{"compound": "Pt (111), bare", "system": "reaction Ru(tmm)(CO)3 → C7H5O3Ru* + H* (by C-H scission; Ru(tmm)(CO)3 = tricarbonyl(trimethylenemethane)ruthenium) at a full inhibitor layer of pyridine (bound by pyridine → C5H4N* + ½ H2; 4.2 per nm²), less one molecule per cell,, 1.67 nm² of surface per supercell", "method": "r2SCAN+rVV10", "remark": "the inhibitors move aside, over an unknown barrier", "qB(reacting C, TS) from Bader charge analysis [e]": -0.19, "qB(reacting H, TS) from Bader charge analysis [e]": 0.04}
{"compound": "Co (0001), bare", "system": "reaction Ru(tmm)(CO)3 → C7H5O3Ru* + H* (by C-H scission; Ru(tmm)(CO)3 = tricarbonyl(trimethylenemethane)ruthenium) at a full inhibitor layer of butylphosphonic acid (bound by BuPO3H2 → PC4H10O3* + ½ H2; 5.4 per nm²), less one molecule per cell,, 1.47 nm² of surface per supercell", "method": "r2SCAN+rVV10", "remark": "an unconfirmed saddle; the inhibitors move aside, over an unknown barrier", "qB(reacting C, TS) from Bader charge analysis [e]": -0.41, "qB(reacting H, TS) from Bader charge analysis [e]": -0.06}
{"compound": "W (110), bare", "system": "reaction C7H18NSi* + H2O → SiMe3(NEt2) + OH* at a full inhibitor layer of (diethylamino)trimethylsilane (bound by SiMe3(NEt2) → SiC7H18N* + ½ H2; 2.0 per nm²), 1.48 nm² of surface per supercell", "method": "r2SCAN+rVV10", "qB(reacting C, TS) from Bader charge analysis [e]": -1.26, "qB(reacting N, TS) from Bader charge analysis [e]": -1.45, "qB(reacting O, TS) from Bader charge analysis [e]": -1.26, "qB(reacting H, TS) from Bader charge analysis [e]": 0.61}
{"compound": "bare Ru(10-10)", "system": "reaction Ru(EtCp)2 → C14H17Ru* + H* (by C-H scission; Ru(EtCp)2 = bis(ethylcyclopentadienyl)ruthenium) at a full inhibitor layer of (dimethylamino)trimethylsilane (bound by SiMe3(NMe2) → SiC5H14N* + ½ H2; 2.2 per nm²), 0.92 nm² cell", "method": "r2SCAN+rVV10", "remark": "r2SCAN+rVV10's magnetism here may be an artefact", "qB(reacting C, TS) from Bader charge analysis [e]": -0.17, "qB(reacting H, TS) from Bader charge analysis [e]": -0.06}